Relaxed structures from a DFT study of Ge on Si's site near the interface of SiO2 on Si(001) (model 3)

They can include metastable forms and reference structures, such as a clean host or a free molecule. Learned potentials proposed many of the starting structures, and made any amorphous part.

A periodic cell (GeH6O69Si132, charge -1, net moment 1 μB), relaxed in HSE06:
208
Lattice="10.8886 0 0 0 10.8886 0 0.5359 0.1607 30.0152" pbc="T T T"
O 2.792 8.171 0.221
O 8.329 2.744 0.33
Si 4.419 4.117 0.658
Si 1.637 7.085 0.671
Si 3.903 9.301 0.685
Si 1.313 1.304 0.774
Si 7.477 7.397 0.832
Si 9.161 9.126 0.808
Si 7.267 1.601 0.858
Si 9.455 3.799 0.904
Si 2.825 5.401 1.885
Si 2.823 0.025 2.033
Si 8.341 5.539 2.033
Si 0.09 8.21 2.033
Si 5.582 8.22 1.979
Si 5.674 2.793 2.111
Si 0.052 2.615 2.228
Si 8.306 10.86 2.157
Si 4.225 6.766 3.294
Si 4.227 1.392 3.372
Si 1.501 4.083 3.366
Si 6.989 4.182 3.449
Si 9.72 6.803 3.444
Si 1.456 9.565 3.408
Si 6.841 9.573 3.452
Si 9.635 1.274 3.577
Si 2.861 2.741 4.731
Si 2.86 8.15 4.667
Si 8.277 8.179 4.725
Si 5.534 0.051 4.797
Si 8.293 2.749 4.793
Si 0.176 5.432 4.77
Si 5.559 5.484 4.757
Si 0.147 10.85 4.861
Si 1.508 1.381 6.124
Si 6.918 1.401 6.137
Si 4.213 4.102 6.103
Si 9.687 4.08 6.126
Si 1.53 6.815 6.094
Si 6.931 6.836 6.114
Si 4.177 9.521 6.087
Si 9.626 9.5 6.144
Si 8.302 5.447 7.435
Si 0.132 8.145 7.442
Si 0.14 2.72 7.479
Si 5.564 2.756 7.465
Si 2.868 5.46 7.462
Si 5.559 8.196 7.451
Si 2.842 10.885 7.452
Si 8.285 10.906 7.464
Si 4.201 1.378 8.785
Si 9.65 1.365 8.835
Si 1.508 4.085 8.812
Si 6.948 4.098 8.812
Si 4.22 6.827 8.829
Si 9.669 6.787 8.796
Si 1.47 9.524 8.8
Si 6.91 9.558 8.816
Si 11.025 5.427 10.144
Si 8.288 8.156 10.101
Si 5.544 10.939 10.145
Si 2.872 2.728 10.155
Si 8.287 2.735 10.179
Si 5.598 5.458 10.158
Si 2.835 8.188 10.161
Si 11.014 10.875 10.162
Si 1.515 1.353 11.493
Si 6.875 1.403 11.533
Si 4.246 4.089 11.513
Si 9.673 4.091 11.524
Si 1.499 6.774 11.501
Si 6.962 6.818 11.51
Si 9.622 9.495 11.473
Si 4.182 9.594 11.5
Si 11.055 2.708 12.822
Si 10.956 8.091 12.801
Si 5.572 8.223 12.775
Si 8.214 10.841 12.778
Si 2.909 5.45 12.856
Si 8.317 5.455 12.885
Si 2.845 10.926 12.918
Si 5.556 2.777 12.957
Si 9.601 1.313 14.032
Si 1.427 9.44 14.098
Si 1.56 4.053 14.182
Si 4.276 6.895 14.166
Si 6.877 9.522 14.214
Si 4.194 1.411 14.346
Si 6.964 4.162 14.306
Si 9.655 6.793 14.292
Si 10.871 10.747 15.351
Si 8.372 2.675 15.481
Si 11.1 5.391 15.534
Si 2.814 8.176 15.483
Si 5.754 5.758 15.61
Si 8.239 8.181 15.599
Si 5.577 10.9 15.632
Si 3.031 2.972 15.713
O 1.04 0.847 16.12
Si 10.103 3.651 16.721
Si 4.204 4.627 16.817
Si 1.784 6.558 16.839
Si 9.379 9.746 16.848
Si 7.261 1.149 16.872
Si 4.009 9.626 16.854
Si 0.808 2.017 17.209
O 2.323 2.607 17.204
Si 6.898 7.12 17.219
O 3.004 5.607 17.382
O 8.337 10.905 17.388
H 3.106 10.554 17.588
O 5.001 4.003 18.095
H 9.7 4.042 18.084
O 1.054 7.196 18.149
O 6.735 1.99 18.173
O 9.975 8.983 18.177
Si 5.377 8.53 18.355
O 11.187 1.288 18.561
Si 6.291 3.394 18.833
O 7.539 4.438 18.865
O 9.543 6.433 18.916
Si 10.601 7.67 18.895
Si 7.971 6.003 19.083
O 5.993 9.8 19.224
O 4.768 7.515 19.509
Si 10.902 1.246 20.139
O 5.816 3.109 20.338
O 11.034 8.121 20.388
O 9.314 1.174 20.504
O 4.66 0.77 20.724
O 0.641 2.589 20.748
O 7.712 6.276 20.68
Si 5.65 10.386 20.696
O 0.679 10.765 20.711
O 3.239 2.93 21.003
Si 4.574 7.657 21.112
Si 4.708 2.318 21.194
Si 10.919 9.42 21.339
O 7.028 10.879 21.358
O 1.599 4.941 21.456
O 3.058 7.23 21.47
O 4.914 9.193 21.519
Si 8.588 0.227 21.609
Si 1.786 3.321 21.603
O 9.339 9.684 21.593
O 5.543 6.691 21.96
Si 7.021 6.075 22.132
Si 2.357 6.063 22.338
O 6.95 4.524 22.604
O 5.206 2.487 22.727
O 0.769 9.148 22.739
O 8.763 0.901 23.058
O 1.574 2.795 23.11
O 3.499 5.25 23.141
O 7.773 6.887 23.313
O 1.389 6.715 23.445
Si 6.189 3.461 23.568
H 2.004 3.232 23.849
Si 0.676 8.074 23.935
O 10.044 7.712 24.246
O 7.212 2.53 24.394
Si 8.1 1.185 24.493
O 5.327 4.29 24.658
Si 3.937 5.098 24.678
Si 8.607 7.169 24.667
O 7.191 10.79 24.924
O 1.35 8.683 25.25
O 2.738 4.221 25.339
O 4.105 6.544 25.355
O 9.315 1.452 25.521
O 8.754 5.794 25.521
O 7.938 8.322 25.585
O 5.429 8.835 25.727
Si 6.898 9.519 25.896
H 2.833 10.624 25.888
O 0.741 2.713 26.182
Si 4.542 7.667 26.438
Si 2.131 9.457 26.433
Si 2.011 3.597 26.644
Si 10.143 2.239 26.658
O 9.334 3.606 27.008
Si 8.958 5.187 27.011
O 3.22 8.391 27.025
O 3.089 2.662 27.39
O 5.229 4.232 27.422
O 7.032 10.074 27.414
O 5.387 1.53 27.625
O 1.593 4.816 27.6
O 5.392 6.886 27.58
O 1.077 9.96 27.551
O 10.153 6.024 27.739
O 7.573 5.379 27.809
O 10.339 1.179 27.868
Si 4.566 2.868 28.011
Si 6.001 5.485 28.126
Ge 6.157 0.227 28.491
Si 0.554 5.536 28.605
Si 11.041 10.787 28.594
O 1.354 6.724 29.345
O 9.961 9.771 29.25
O 4.974 10.153 29.306
H 7.741 7.293 29.415
O 7.286 0.975 29.541
O 4.485 3.104 29.607
O 10.907 4.449 29.657
O 5.769 5.368 29.727
O 1.024 0.411 29.84
H 2.442 2.445 29.879

A periodic cell (GeH12O138Si265), relaxed in HSE06:
416
Lattice="10.8886 10.8886 0 -10.8886 10.8886 0 0.5359 0.1607 30.0152" pbc="T T T"
O -8.093 8.17 0.211
O 2.816 8.189 0.175
O -2.567 2.707 0.27
O -2.553 13.624 0.321
Si 1.66 7.099 0.623
Si 3.938 9.308 0.645
Si -6.467 14.998 0.635
Si 4.407 15.004 0.64
Si 1.643 17.968 0.645
Si -6.981 9.301 0.66
Si -9.581 12.175 0.738
Si 1.294 12.169 0.736
Si -1.452 3.775 0.848
Si -3.425 7.379 0.801
Si -1.736 9.11 0.772
Si -3.616 12.478 0.834
Si 7.25 12.452 0.785
Si -3.417 18.269 0.803
Si -1.73 20 0.768
Si -1.428 14.682 0.885
Si 2.831 5.407 1.856
Si 2.831 16.297 1.876
Si -2.561 5.516 1.997
Si -5.305 8.214 1.96
Si 0.096 8.207 1.992
Si 5.585 8.205 1.961
Si -8.064 10.912 2.01
Si 2.831 10.912 1.991
Si -2.553 16.417 2.013
Si 0.088 19.095 2.004
Si -2.572 10.849 2.133
Si 8.303 10.848 2.114
Si -5.215 13.667 2.087
Si 5.675 13.657 2.065
Si 0.052 2.616 2.186
Si 0.071 13.506 2.206
Si 1.496 4.085 3.328
Si -6.661 6.767 3.278
Si 4.228 6.758 3.272
Si -6.66 12.274 3.349
Si 4.23 12.272 3.339
Si 1.507 14.974 3.348
Si -3.91 4.162 3.411
Si -1.167 6.788 3.394
Si -9.435 9.563 3.377
Si -4.042 9.569 3.425
Si 1.46 9.564 3.366
Si 6.845 9.567 3.421
Si -3.905 15.059 3.424
Si -1.17 17.686 3.414
Si -1.24 12.16 3.544
Si 9.635 12.16 3.53
Si 2.859 8.148 4.648
Si 0.172 5.429 4.746
Si -5.327 5.472 4.736
Si -8.031 8.151 4.657
Si -2.605 8.166 4.702
Si -8.032 13.628 4.708
Si 2.867 13.623 4.714
Si -5.329 16.363 4.742
Si -2.609 19.062 4.713
Si -2.596 2.739 4.769
Si 0.155 10.845 4.837
Si -5.351 10.932 4.78
Si 5.536 10.931 4.774
Si -2.591 13.628 4.774
Si 0.174 16.321 4.756
Si 0.141 21.738 4.833
Si -1.203 4.075 6.102
Si -3.955 6.823 6.09
Si 1.526 6.811 6.073
Si -6.709 9.52 6.072
Si -1.254 9.494 6.12
Si 4.18 9.518 6.067
Si -9.385 12.266 6.101
Si -3.969 12.282 6.12
Si 1.511 12.263 6.106
Si 6.918 12.281 6.117
Si -6.677 14.985 6.085
Si -1.201 14.965 6.109
Si 4.217 14.985 6.087
Si -3.959 17.716 6.096
Si 1.527 17.701 6.081
Si -1.258 20.389 6.126
Si -2.586 5.441 7.432
Si 0.134 8.141 7.44
Si -5.326 8.186 7.443
Si 5.559 8.189 7.447
Si -8.048 10.885 7.446
Si 2.845 10.881 7.449
Si -2.587 16.332 7.434
Si 0.133 19.033 7.443
Si 0.139 2.717 7.472
Si 2.865 5.457 7.457
Si -2.6 10.898 7.459
Si 8.285 10.902 7.463
Si -5.324 13.637 7.46
Si 0.143 13.604 7.474
Si 5.568 13.637 7.463
Si 2.868 16.345 7.46
Si 1.506 4.082 8.809
Si -1.219 6.783 8.793
Si 4.22 6.821 8.825
Si -3.976 9.55 8.81
Si 1.473 9.521 8.799
Si 6.91 9.552 8.813
Si -1.235 12.249 8.831
Si -6.687 12.262 8.783
Si 4.204 12.261 8.785
Si 9.652 12.251 8.832
Si -3.943 14.984 8.81
Si 1.508 14.97 8.811
Si 6.948 14.983 8.811
Si -1.22 17.674 8.795
Si 4.223 17.71 8.825
Si 1.473 20.413 8.8
Si -2.6 8.15 10.116
Si -2.601 19.041 10.118
Si 0.137 5.425 10.158
Si 2.837 8.184 10.175
Si -5.343 10.932 10.155
Si 0.129 10.873 10.173
Si 5.546 10.933 10.159
Si -8.017 13.614 10.166
Si -2.602 13.62 10.19
Si 2.873 13.613 10.168
Si 8.288 13.621 10.194
Si -5.291 16.344 10.171
Si 0.137 16.314 10.157
Si 5.599 16.343 10.172
Si 2.838 19.073 10.174
Si 0.128 21.764 10.174
Si -1.215 4.089 11.539
Si -3.927 6.814 11.525
Si 1.499 6.772 11.516
Si -1.265 9.494 11.484
Si 9.624 9.495 11.485
Si -6.703 9.589 11.513
Si 4.185 9.588 11.515
Si -9.373 12.24 11.507
Si 1.516 12.239 11.507
Si -4.014 12.288 11.542
Si 6.876 12.288 11.545
Si -6.643 14.976 11.526
Si -1.217 14.977 11.536
Si 4.246 14.975 11.527
Si -3.927 17.702 11.524
Si 1.499 17.662 11.514
Si 0.167 2.705 12.846
Si 0.069 8.09 12.826
Si -5.316 8.22 12.802
Si 5.573 8.219 12.803
Si -2.675 10.84 12.798
Si 8.215 10.84 12.802
Si 0.166 13.593 12.844
Si 0.07 18.98 12.825
Si 2.908 5.446 12.883
Si -2.571 5.452 12.911
Si -8.042 10.924 12.938
Si 2.846 10.923 12.939
Si -2.571 16.34 12.909
Si 2.906 16.334 12.881
Si -5.331 13.664 12.981
Si 5.557 13.663 12.982
Si 1.432 9.438 14.12
Si -1.289 12.199 14.051
Si 9.6 12.201 14.054
Si 1.432 20.329 14.12
Si 1.559 4.048 14.209
Si 4.277 6.888 14.191
Si -4.009 9.523 14.236
Si 6.88 9.521 14.236
Si 1.556 14.936 14.208
Si 4.274 17.778 14.188
Si -1.233 6.792 14.315
Si -3.924 15.049 14.33
Si 6.964 15.049 14.33
Si -1.231 17.679 14.313
Si -6.695 12.298 14.368
Si 4.192 12.296 14.368
Si -0.009 10.752 15.376
Si 10.881 10.754 15.377
Si 2.816 8.174 15.51
Si -2.51 13.56 15.505
Si 8.376 13.561 15.51
Si 2.816 19.064 15.51
Si 0.213 5.388 15.562
Si -5.133 5.761 15.636
Si 5.761 5.762 15.642
Si -2.644 8.189 15.626
Si 8.247 8.187 15.626
Si 0.213 16.277 15.563
Si 3.035 2.972 15.746
Si -5.309 10.901 15.658
Si 5.578 10.898 15.656
Si 3.029 13.857 15.744
O 1.054 0.879 16.105
O 1.052 11.77 16.098
Si -0.783 3.651 16.752
Si -0.784 14.538 16.753
Si 4.204 15.517 16.844
Si 4.209 4.631 16.851
Si 1.783 6.559 16.865
Si -6.881 9.632 16.876
Si 4.008 9.628 16.876
Si -1.501 9.754 16.881
Si 9.389 9.754 16.879
Si -3.627 12.042 16.897
Si 7.259 12.038 16.897
Si 1.783 17.45 16.866
Si 0.814 2.018 17.23
O 2.329 2.61 17.236
Si -3.991 7.129 17.241
Si 6.908 7.128 17.247
Si 0.811 12.903 17.229
O 2.326 13.496 17.235
O 3.004 5.608 17.403
O -2.549 10.91 17.407
O 8.341 10.909 17.405
O 3.002 16.496 17.4
H -7.793 10.566 17.59
H 3.098 10.562 17.593
H -1.188 4.043 18.112
O -5.882 14.898 18.125
H -1.199 14.931 18.111
O 5.001 14.891 18.115
O 1.052 7.202 18.167
O -0.911 8.987 18.204
O -4.145 12.895 18.187
O 6.734 12.883 18.19
O 1.057 18.095 18.17
O -0.908 19.877 18.201
Si -5.518 8.536 18.38
Si 5.379 8.537 18.375
O 0.296 1.257 18.557
O 0.293 12.13 18.551
O -3.348 4.442 18.87
O -1.346 6.436 18.93
Si -0.286 7.672 18.924
Si -4.588 14.293 18.864
Si 6.293 14.286 18.856
O -3.346 15.342 18.893
O -1.338 17.327 18.936
Si -0.281 18.565 18.926
Si -2.917 6.005 19.101
Si -2.909 16.903 19.122
O -4.904 9.808 19.239
O 5.989 9.816 19.227
O -6.133 7.518 19.52
O 4.781 7.517 19.524
Si 0.022 1.247 20.143
Si 0.02 12.119 20.137
O 0.15 8.118 20.414
O -5.055 13.996 20.364
O 5.821 14.004 20.358
O 0.15 19.019 20.415
O -1.566 12.049 20.507
O 9.324 12.075 20.511
O 0.662 2.6 20.713
O -3.189 6.282 20.689
Si -5.235 10.383 20.722
Si 5.65 10.4 20.705
O -10.201 10.773 20.727
O 0.693 10.76 20.724
O 4.656 11.669 20.729
O 0.652 13.478 20.702
O -3.161 17.187 20.715
O -6.216 11.661 20.757
O -7.634 13.824 21.016
O 3.24 13.833 21.009
Si -6.33 7.655 21.127
Si 4.58 7.667 21.129
Si -6.169 13.211 21.222
Si 4.704 13.214 21.209
O 1.612 4.947 21.447
Si 0.046 9.419 21.366
O -3.847 10.862 21.371
O 7.032 10.894 21.353
O 1.582 15.837 21.423
Si 0.034 20.322 21.363
O 3.064 7.238 21.475
O -5.972 9.186 21.535
O 4.919 9.204 21.526
O 3.038 18.132 21.478
Si 1.794 3.327 21.594
O -1.532 9.686 21.625
O 9.342 9.701 21.607
Si -2.29 11.112 21.624
Si 8.589 11.131 21.616
Si 1.775 14.219 21.581
O -5.367 6.674 21.963
O 5.55 6.705 21.979
Si -3.883 6.073 22.14
Si -3.858 16.992 22.169
Si 2.369 6.063 22.337
Si 2.323 16.956 22.324
O -3.937 4.521 22.61
O -3.916 15.437 22.636
O 5.202 13.376 22.742
O 0.793 9.146 22.761
O -5.667 13.392 22.751
O 0.767 20.053 22.765
O 1.556 2.797 23.095
O 3.517 5.249 23.133
O -2.126 11.806 23.064
O 8.747 11.813 23.062
O 1.532 13.694 23.084
O 3.462 16.136 23.126
O -3.14 6.896 23.317
O 1.336 17.594 23.423
O -3.13 17.825 23.353
O 1.409 6.706 23.455
Si -4.682 14.367 23.59
Si 6.184 14.355 23.579
H 1.993 3.222 23.837
H 1.967 14.117 23.828
Si 0.682 8.057 23.944
Si 0.668 18.965 23.949
O -0.843 7.684 24.215
O -0.857 18.651 24.295
O -3.666 13.429 24.418
O 7.201 13.43 24.421
Si -2.792 12.074 24.5
Si 8.091 12.085 24.502
Si 3.943 5.104 24.673
Si -2.28 7.163 24.656
O -5.548 15.198 24.675
O 5.314 15.199 24.651
Si 3.913 15.987 24.657
Si -2.294 18.103 24.709
O -3.705 10.787 24.92
O 7.188 10.8 24.94
O 2.746 4.216 25.323
O 1.325 8.651 25.281
O 2.729 15.096 25.324
O 4.066 17.434 25.337
O 1.387 19.538 25.256
O 4.095 6.549 25.359
O -2.143 5.785 25.508
O -1.577 12.319 25.537
O 9.316 12.338 25.522
O -2.145 16.708 25.533
O -2.924 8.326 25.582
O 7.933 8.354 25.66
O -5.441 8.803 25.719
O 5.426 8.841 25.737
Si -3.981 9.507 25.882
Si 6.877 9.553 25.933
H -8.036 10.611 25.883
H 2.818 10.607 25.865
O 0.754 2.699 26.166
O 0.748 13.576 26.179
Si -6.342 7.642 26.424
Si 4.541 7.668 26.439
Si -8.732 9.442 26.432
Si 2.127 9.446 26.435
Si -0.733 2.234 26.647
Si 2.022 3.586 26.623
Si 2.024 14.454 26.628
Si -0.743 13.119 26.656
O -1.531 3.605 27.005
Si -1.918 5.183 26.994
O -7.639 8.388 27.042
O 3.224 8.392 27.039
O -1.544 14.494 26.997
Si -1.923 16.075 27.005
O 3.117 13.511 27.348
O -3.853 10.057 27.405
O 6.92 10.178 27.435
O -7.788 13.54 27.37
O 5.301 15.027 27.43
O -5.648 15.118 27.419
O -5.5 6.82 27.546
O 1.098 20.837 27.548
O 1.606 4.802 27.587
O 5.401 6.884 27.577
O 1.091 9.965 27.567
O -5.487 12.421 27.611
O 1.617 15.663 27.606
O -0.72 6.031 27.71
O -0.714 16.902 27.727
O -3.29 5.369 27.816
O 5.362 12.326 27.769
O -3.3 16.26 27.822
O -0.547 12.072 27.884
O 10.356 12.063 27.863
Si 4.566 13.705 28.028
Si -6.316 13.753 27.993
Si 6.021 16.325 28.106
Si -4.876 16.372 28.116
Ge -4.725 11.11 28.465
Si 6.15 11.112 28.51
Si 0.564 5.535 28.572
Si 0.132 10.771 28.588
Si 11.044 10.77 28.573
Si 0.573 16.407 28.584
O -0.96 9.742 29.212
O 9.951 9.751 29.213
O 1.371 6.721 29.315
O -5.91 10.158 29.293
O 5.105 10.184 29.327
O 1.375 17.599 29.322
H -3.169 7.288 29.386
H -3.157 18.169 29.388
O 7.211 11.813 29.499
O -3.597 11.85 29.525
O 0.013 4.457 29.631
O -6.412 13.987 29.593
O 4.404 14.014 29.609
O 0.028 15.339 29.652
O 5.773 16.236 29.711
O -5.113 16.253 29.722
H 2.43 2.404 29.815
H 2.38 13.268 29.773
O 0.954 11.245 29.892
O -9.891 11.26 29.855
